First-principles data

Sr<sub>6</sub>Pt(CN<sub>2</sub>)<sub>2</sub>N<sub>3</sub> in P2<sub>1</sub>2<sub>1</sub>2, (110) face, top layer 2 Sr, then N, C, Sr, N, 2 N, N, Sr, C, N, 2 Sr, Sr, N, Sr, N and 2 N, from the bulk band edges by HSE06 => ionization potential 3.1 eV